Simulation summary

## Ca2AlCrO5 (Ima2)
r2SCAN+U results
number of 3p electrons per aluminum atom in filled states: 0.7
occupied Al 3p band center relative to the valence band maximum: -4.83 eV
number of 3d electrons per chromium atom in filled states: 4.1
occupied Cr 3d band center relative to the valence band maximum: -2.58 eV
number of 2p electrons per oxygen atom in filled states: 5.2
occupied O 2p band center relative to the valence band maximum: -3.58 eV

## Zr2As3Se (P4mm)
r²SCAN results
ρλ product along the least favorable axis: 199 ×10⁻¹⁶ Ω m²

## Hf₂FeCu₃Al₂ (P3m1)
r²SCAN results
abs(m_spin) on Fe (SOC): 1.66 Bohr magnetons

## NbV5Mo4 (P4/mmm)
r²SCAN results
spectral width of the hyperbolic regime: 0.00 eV
absorptive part ε2 of the interband dielectric function averaged from 800 to 2500 nm: 39

## CoS₂O₆F₂ (P3̄)
r2SCAN+U+rVV10 shifted to the HSE06 gap results
real part of the refractive index at 589 nm with the electric field perpendicular to c: 1.60
refractive index for 589 nm light polarised parallel to the c-axis: 1.53

## FeRh₈Pt₂ (C2/m)
r²SCAN results
Fermi-level DOS including spin-orbit effects: 1.16 per eV per atom
SOC-corrected cohesive energy: 5.24 eV atom⁻¹

## SrNiSn (P4/nmm)
r²SCAN results
plasma frequency ωp: 3.67 eV
√⟨v_F²⟩: 3.94 ×10⁵ m/s
product of electrical resistivity ρ and carrier mean free path λ: 15.1 ×10⁻¹⁶ Ω m²
smallest principal plasma frequency: 2.19 eV
plasma frequency along the direction where it is highest: 4.23 eV
product of bulk resistivity and mean free path (ρ0λ) along the optimal axis: 11.4 ×10⁻¹⁶ Ω m²

## RuRhZnSb (F4̄3m)
r²SCAN results
unscreened Drude ħω_p: 4.42 eV
energy of the lowest plasmon mode: 18.02 eV
opaque-surface solar absorptance α_sol: 46 %
luminous transmittance T_lum for a 10 nm thin film: 22 %
absorptive part ε2 of the interband dielectric function averaged from 800 to 2500 nm: 26

## AcSbO₂Se (Cmcm)
r2SCAN shifted to the HSE06 gap results
index of refraction along a at a wavelength of 589 nm: 2.70
refractive index along the b axis at 589 nm: 2.53
refractive index for 589 nm light polarised parallel to the c-axis: 2.68

## RbFeF4 (P4/mbm)
r2SCAN+U shifted to the HSE06 gap results
refractive index n (λ → ∞): 1.52
electronic dielectric constant: 2.30
index of refraction at 589 nm: 1.53
optical anisotropy Δn in the long-wavelength limit: 0.024
refractive-index anisotropy at 589 nm: 0.026
V-number: 43

## CaCuGa (C2/m)
r²SCAN results
Cu quadrupolar coupling constant CQ (absolute value): 13.8 MHz
highest-frequency Cu NQR line: 7.58 MHz
Vzz(Ga): 4.12 ×10²¹ V/m²
quadrupole asymmetry parameter for gallium: 0.16
Ga quadrupolar coupling constant CQ (absolute value): 17.0 MHz
highest-frequency Ga NQR line: 8.56 MHz

## Y₂Rh₄SnGe₃ (P4̄m2)
r²SCAN results
calculated Eg^SOC: 0.00 eV

## Sr8PdPtAu2 (P2/m)
r²SCAN results
Vzz(Pd): -1.51 ×10²¹ V/m²
quadrupole asymmetry parameter for palladium: 0.00
Pd quadrupolar coupling constant CQ (absolute value): 24.1 MHz
highest-frequency Pd NQR line: 7.24 MHz

## LaBiPuO₂ (I4mm)
r²SCAN results
volume per atom: 22.4 Å³/atom

## Sc₃Mo₂Si₃ (P6₃/mcm)
r²SCAN results
distance between nearest molybdenum atoms: 2.63 Å
nearest-neighbour Sc–Si distance: 2.69 Å

## RuIrGaAl (Pmmm)
r²SCAN results
heat of formation: -0.69 eV atom⁻¹

## Ag₂BiF₆ (Pmn2₁)
r²SCAN results
heat of formation: -1.84 eV atom⁻¹

## AuF2 (Immm)
r2SCAN+rVV10 shifted to the HSE06 gap results
calculated absorption edge offset above Eg: 0.13 eV
threshold energy for direct absorption of 10 per micrometer: 2.82 eV
α_dir(589 nm): 0.00 per μm
theoretical maximum power conversion efficiency of a 0.5 μm thick solar cell from direct absorption: 6.5 %

## Er3B5O12 (Pmna)
r2SCAN shifted to the HSE06 gap results
refractive index n (λ → ∞): 1.79
electronic dielectric constant: 3.22
index of refraction at 589 nm: 1.81
optical anisotropy Δn in the long-wavelength limit: 0.036
refractive-index anisotropy at 589 nm: 0.037
V-number: 80

## CsRbTl₂Te₂ (P3̄m1)
r2SCAN+rVV10 results
volume per atom: 38.8 Å³/atom

## Fe₄ZnC (C2/c)
r2SCAN + SOC results
magnetocrystalline anisotropy constant: 0.81 MJ/m³
E_MCA: 0.083 meV per magnetic atom
μ₀H_a: 1.2 T
magnetic hardness parameter √(K/(μ₀M_s²)): 0.61
theoretical maximum energy product: 554 kJ/m³
spin magnetization: 1.67 T

## LaPt2Ge (Pnma)
r²SCAN results
Ge quadrupolar coupling constant CQ (absolute value): 29.0 MHz
highest-frequency Ge NQR line: 4.75 MHz

## SrAg₂S₂ (I4₁/amd)
r²SCAN results
bulk modulus under hydrostatic loading: 40.6 GPa

## Ca3Ni3Si2 (Pnma)
r²SCAN results
remark: metallic, and in good metals electrons carry most of the heat
electronic thermal conductivity at 300 K from the Wiedemann–Franz law (PBEsol): 15 W/mK
B/G: 1.61
longitudinal wave velocity: 5.29 km s⁻¹
transverse speed of sound: 3.08 km s⁻¹
Debye sound velocity vD: 3.42 km s⁻¹
T_Debye: 373 K
minimum lattice thermal conductivity: 0.85 W/mK